## GaZn2AgTe4 (space group Cm, no. 8)
HSE06 with spin-orbit coupling where it matters, over all directions results
effective mass of electrons: 0.16 mₑ

## In2CuAsTe2 (space group I-4m2, no. 119), temperature: 300
HSE results
lattice thermal conductivity along the most conductive direction at 300 K from the Boltzmann transport equation with HSE06: 9.15 W/m-K
HSE06-BTE average κ_lat at 300 K with no isotope scattering: 8.16 W/m-K
relative weight of the four-phonon channel in the scattering of phonons that carry heat, from HSE06-based Boltzmann transport at 300 K: 16.0 %
phonon mean-free-path at a normalised accumulated thermal conductivity of 0.5 at 300 K (Peierls–Boltzmann equation, HSE06): 101.6 nm
lattice thermal conductivity along the a axis at 300 K from the Boltzmann transport equation with HSE06: 9.15 W/m-K
κ_lat along the b axis at 300 K from the phonon Boltzmann equation in HSE06: 9.15 W/m-K